First-principles data

Ru(0001) with 1.0 Cl per nm² on its terrace, etch step *RuO + *Cl → RuOCl(g) (the Ru is an adatom, and takes Cl from the terrace), 1.01 nm² cell by rev-vdW-DF2//r²SCAN+rVV10 (remark: not checked against measurements; a structure isn't fully relaxed; its electronic state is in doubt; the open-shell product is less sure) => ΔEr for forming the separated products 5.53 eV, desorption energy of the product molecule 5.56 eV, energy to desorb the gaseous product from its lowest-energy adsorbed form found 5.64 eV